DFT results

Formula; Space group; System; Theory; Remark; Result
gaseous Co(acac)3; -; name: tris(acetylacetonato)cobalt; B2GP-PLYP-D3(BJ)//ωB97X-D3(BJ); "not checked against measurements; spin-contaminated"; IE_ad 7.62 eV
polar Pca2₁ phase of ZrO2 with 6.25 cat.% Sc and compensating vacancies on 1.56% of O sites; -; (111) film at -1% biaxial strain, one quasi-random Zr30Sc2O63 cell, single domain, axis 1 the long one and 3 along the polarization as counted from fluorite; DFT-PBEsol; not checked against measurements; "second-order elastic constant C44 77 GPa; second-order elastic constant C55 82 GPa; second-order elastic constant C66 115 GPa"
gas-phase reaction Al(CH3)3 + B(OH)(OSiH3)2 → Al(OB(OSiH3)2)(CH3)2 + CH4; -; "second reactant: a molecular model of boron's hydroxyl; surface modeled: silica"; PBE0-D3(BJ)//ωB97X-D3(BJ); "not checked against measurements; the new group bends back onto the metal, which a surface may not allow"; reaction enthalpy ΔH_r (298 K) -157.8 kJ mol⁻¹
gaseous As(NMe2)⁻; -; doublet, anion of: (dimethylamido)arsenic; ωB97X-D3(BJ); -; distance between As and N 1.881 Å
low-density amorphous structure of InGaZnO4 at 4.75 grams per cubic centimetre; -; "In atom (with a share of the trapped electrons; neighbours O at 2.16, 2.16, 2.32 and 2.52 Å; nearest metal Ga at 2.70 Å; 1.8 Å from the defect) at an O vacancy (charge 0; the missing O was bonded to 2 In and 1 Ga; nearest metals Ga at 1.6 Å, In at 1.8 Å, In at 2.4 Å, Ga at 3.4 Å and In at 3.6 Å)"; HSE06 on r2SCAN geometries; "such values missed their lab check, which had only other elements; a learned potential made the glass"; "¹¹⁵In NMR quadrupolar coupling parameter C_Q 245 MHz; electric field gradient asymmetry parameter 0.38"
amorphous indium gallium zinc oxide with an atomic ratio of In:Ga:Zn = 5:1:6; -; O atom (bonded to 1 In and 2 Zn at 1.92 to 2.09 Å), defect-free, quenched sample 1; DFT-r2SCAN; "such values missed their lab check; a learned potential made the glass"; "C_Q(¹⁷O) 3.98 MHz; electric field gradient asymmetry parameter 0.62"
N(CH3)2 adsorbed on Si-terminated tetragonal MoSi2(112) precovered with 1.6 N(CH3)2 per nm²; -; 1.24 nm² cell; rev-vdW-DF2; -; "net atoms-in-molecules (AIM) charge of the adsorbate -0.73 e; work function change upon adsorption, ΔΦ -0.11 eV; highest harmonic vibrational frequency of the adsorbate 2999 cm^-1"
polar dissociation of an isolated ReCl4 molecule to ReCl3⁺ and Cl⁻ by electron impact; -; -; PBE0-D3(BJ)//ωB97X-D3(BJ); not checked against measurements; 0 K thermochemical threshold energy 7.95 eV
Al on Hf's site in a stack of amorphous HfO2 between TiN(001) electrodes with 5.2 more O per nm²; -; 9.4 Å from the electrode's outer plane at interface 2, in the amorphous HfO2, at a site bonded to 7 O, 8.6×10¹³ per cm²; DFT-r2SCAN; one site in one model; "q at E_F of the electrode -1 e; ΔN_Bader of the electrode due to the defect (positive for electrons gained) -0.33; Q_Bader(Al) 2.58 e; shortest bond length of the Al atom, to O 1.79 Å"
amorphous In-Ga oxide (In:Ga = 1:1); -; "Ga atom (bonded to 4 O; 3.05 Å from the defect) at an O vacancy (charge 0; the missing O was bonded to 1 In and 3 Ga; nearest metals In at 1.5 Å, Ga at 1.6 Å, Ga at 2.7 Å, Ga at 2.7 Å and Ga at 3.1 Å)"; LAK on r2SCAN geometries; "such values missed their lab check; a learned potential made the glass; includes a lasting rearrangement of the glass; the sign means little, as η is near 1"; ⁷¹Ga QCC (C_Q) 14.2 MHz
alpha-quartz silica; P3221; Sn(Si)–O(i) pair, charge +2, spin 1, about C1 symmetry, nucleus: O with 1 O at 1.22 Å, part of the defect and with the most spin; DFT-HSE06; -; "smallest-magnitude principal value of the ¹⁷O hyperfine tensor 73.2 MHz; principal component of A(¹⁷O) with the second-largest magnitude -87.6 MHz; ¹⁷O HFC principal value A_ii (greatest in magnitude) -104 MHz; core-polarization contribution to the ¹⁷O isotropic hyperfine coupling constant 91.6 MHz"
the reactant complex of the gas-phase protolysis Al(CH3)3 + HN(CH3)2 → Al(N(CH3)2)(CH3)2 + CH4; -; singlet; ωB97M-V//ωB97X-D3(BJ); not checked against measurements; ΔH_298 with respect to the isolated reactants -116.4 kJ mol⁻¹
an isolated pair of neutral Tc and In atoms; -; lowest electronic state found, relative to the separate atoms; scalar-relativistic ωB97M-V; not checked against measurements; "V(r = 1.4 Å) 44.07 eV; V(r = 1.5 Å) 29.53 eV; V(r = 1.6 Å) 19.40 eV; V(r = 1.8 Å) 7.681 eV; V(r = 2 Å) 2.203 eV; V(r = 2.2 Å) -0.075 eV"
the aqueous oxidation of the Si-Si bond of Si(OH)3-SiH3 (a cluster model of silicon) by H2O2; -; 2 further explicit waters, etchant at 1 mol/L, multistep oxidation; LC-ωPBE-D3(BJ)/SMD//B3LYP-D4; "this method missed its lab check; in ωB97M-V/SMD it lies below a neighboring minimum, so is no barrier from that side"; "free energy of activation from the separated reactants to the first transition state at 25 °C (Si–O bond formation with 2 hydrogen transfers) 79.9 kJ mol⁻¹; Gibbs free energy of the second transition state (H transfer) relative to the separated reactants at 25 °C 80.0 kJ mol⁻¹"
4-layer WS2 slab with the stacking sequence AbA CaC BcB CbC; -; sites lettered from the bottom, anions in capitals; optB86b-vdW; not checked against measurements; "site-averaged electrostatic potential difference φ_2 − φ_1 (layers indexed bottom to top) 64.5 mV; site-averaged electrostatic potential difference φ_3 − φ_2 (layers indexed bottom to top) 57.3 mV; site-averaged electrostatic potential difference φ_4 − φ_3 (layers indexed bottom to top) -7.4 mV"
beta-gallium oxide; -; As(O) center, on the O site with 3 Ga neighbours at a mean 1.91 Å, net spin 1 μB at charge +2 and 0 μB at charge +1, in a metastable form at charge +1; r2SCAN + one-dimensional multiphonon theory with HSE06 coupling; "one charge is never the lowest (negative U); the host also self-traps holes; the repulsion is overstated; such values missed their lab check badly, and real capture can be far faster"; σ_p (direct multiphonon, 300 K, q = +1) 6.7e-21 cm²